LiBiZr2O6 (space group P4/mmm)
functional: r2SCAN
remark: doubtful
mh* (harmonic average over directions): 1.656 m_0

Sn2PtS5Se (space group P3m1), +1% uniaxial strain along [0001]
functional: LDA
remark: doubtful
mh* (harmonic average over directions): 1.143 m_0

L12 NbZn3
functional: MACE-MPA-0 (machine-learned potential)
bulk elastic modulus: 168 GPa

NiAs-type titanium arsenide (space group P63/mmc), (0001) in-plane biaxial strain of +1.6%
functional: r2SCAN
N(E) within ~0.2 eV of EF: 0.740 states/eV per atom
mean carrier speed at the Fermi energy: 3.093 10⁵ m/s
strain energy: 4.292 meV per atom
⟨σ∥⟩ (tension positive): 2.416 GPa